## am-InGaZnO4, In atom (bonded to 4 O; to 5 O without the defect; 2.78 Å from the defect) at an O vacancy holding one H (charge +1; as H on metal; the missing O was bonded to 2 In, 1 Ga and 1 Zn; nearest metals In at 2.0 Å, Zn at 2.1 Å, Ga at 2.2 Å, In at 2.8 Å and Zn at 3.2 Å)
r²SCAN results
remark: such values missed their lab check, which had only other elements; a learned potential made the glass; the sign means little, as η is near 1
QCC C_Q for In-115: 237 MHz
asymmetry parameter of the nuclear quadrupole interaction: 0.93

## amorphous oxide with a metal composition of In:Ga:Zn = 3:2:1, In atom (with a share of the trapped electrons; neighbours O at 2.21, 2.24, 2.27, 2.37, 2.39 and 2.41 Å; nearest metal In at 2.86 Å; 3.55 Å from the defect) at an O vacancy holding one H (charge -1; as H on metal; the missing O was bonded to 2 In and 1 Zn; nearest metals In at 2.0 Å, Zn at 2.3 Å, In at 2.5 Å, Ga at 2.8 Å and Ga at 3.4 Å)
LAK on r²SCAN geometries results
remark: such values missed their lab check, which had only other elements; a learned potential made the glass; it may ionize in a larger cell; metals trap two of the electrons, and in HSE06 such forms are almost never as stable as charge +1; the sign means little, as η is near 1
QCC C_Q for In-115: 149 MHz
asymmetry parameter of the nuclear quadrupole interaction: 0.97

## amorphous oxide with a metal composition of In:Ga:Zn = 2:1:1, In atom (bonded to 5 O at 2.08 to 2.17 Å), defect-free, quenched sample 2
r²SCAN results
remark: such values missed their lab check, which had only other elements; a learned potential made the glass; the sign means little, as η is near 1
QCC C_Q for In-115: 139 MHz
asymmetry parameter of the nuclear quadrupole interaction: 0.94

## amorphous oxide with a metal composition of In:Ga:Zn = 1:1:2, In atom (bonded to 6 O; 3.74 Å from the defect) at an O vacancy (charge +2; the missing O was bonded to 1 In, 1 Ga and 2 Zn; nearest metals Zn at 1.7 Å, In at 2.3 Å, Ga at 2.5 Å, Zn at 3.1 Å and Zn at 3.3 Å)
r²SCAN results
remark: such values missed their lab check, which had only other elements; a learned potential made the glass; includes a lasting rearrangement of the glass
QCC C_Q for In-115: 74 MHz
asymmetry parameter of the nuclear quadrupole interaction: 0.33